Simulation summary

Ag1 Al2 Cu1 S3 Te1 (Pm) | PBEsol+D3 (remark: doubtful: it includes the strain energy of another functional's geometry) | E − E(P1 order, 67% unlike pairs): 78.10 meV/atom